At the HSE06 hybrid DFT level, substitutional nitrogen on the oxygen site (N$_\text{O}$) in magnesium monoxide (charge +1, spin 1, about D3d symmetry, nucleus: Mg with 5 O at 2.01 to 2.10 Å and 1 N at 2.22 Å, 2.22 Å from the atom with the most spin, mean of 6 alike) shows a C$_{Q}$(²⁵Mg) of 2.16 MHz, a η$_{Q}$ of 0.07, an atomic spin population (Voronoi partitioning) of 0.010 electrons, a site-projected net spin of s character (PAW sphere) of -0.001 electrons, a N$_{p}$↑ − N$_{p}$↓ in the atom's PAW sphere of 0.001 electrons and a d-orbital spin population in the atom's PAW sphere of 0.002 electrons.